DFT results

formula  symmetry  theory  result
MnTiV2O6  P1  r²SCAN+U  magnetization M 0.10 μB/atom
La4Ge5Si2  P2/m, No. 10  r2SCAN  worst-axis ρ0λ 33.0 ×10⁻¹⁶ Ω m²
La2CoCu  P21/m, No. 11  r2SCAN  mean Bader charge on lanthanum atoms 1.07 e; mean Bader charge on cobalt atoms -1.12 e; mean Bader charge on copper atoms -1.03 e
BaIn2ThTe4  P2/m, No. 10  r²SCAN shifted to the HSE06 gap with spin–orbit coupling  refractive index at 589 nm for light polarized almost perpendicular to the bc plane 3.70; refractive index n along [010] at λ = 589 nm 3.82; n(589 nm) at 3° from c 4.00
Ba3Bi(BO3)3  R-3  r2SCAN  E(VB) − E(VB−1) 0.26 eV
Ag2Ga3Al6  R-3m, No. 166  r2SCAN  calculated bandgap energy 0.00 eV
Cu2ZnSbS4  I-42m  r2SCAN  CIE L* 60; redness (a*) 3; b* coordinate in CIELAB colour space -1; CIELAB chroma C* 3
C6H4N4S  Pbcn, No. 60  r²SCAN+rVV10  me* (DOS) 4.2 m₀; electron effective density of states (Nc) at 300 K 2.2e+20 cm^-3; energy offset of the second conduction band from the first 0.00 eV; effective mass of holes 3.5 m₀; effective hole mass for density of states calculations 5.8 m₀; effective density of states in the valence band at 300 K 3.5e+20 cm^-3
Mg4Ni3Pd  R-3m, No. 166  r2SCAN  G 47.8 GPa; modulus of elasticity 123 GPa; negative ratio of transverse to axial strain 0.29; calculated density 5.53 g/cm³; K 97.9 GPa; universal elastic anisotropy index 1.7
Zr6AuGa  Pm-3, No. 200  r2SCAN  nearest-neighbour Zr–Zr distance 2.73 angstrom; minimum Zr–Au interatomic distance 3.07 angstrom; minimum Zr–Ga interatomic distance 3.07 angstrom
CO2  Pa-3  r²SCAN+rVV10  number of electrons in occupied 2p states per C atom 1.7; VBM-referenced center of mass of the occupied C 2p partial DOS -4.11 eV; number of electrons in occupied 2p states per O atom 4.5; VBM-referenced center of mass of the occupied O 2p partial DOS -2.64 eV
AgMo2SbO8  I-4, No. 82  r²SCAN shifted to the HSE06 gap  no(589 nm) 2.69; index of refraction along c at a wavelength of 589 nm 2.48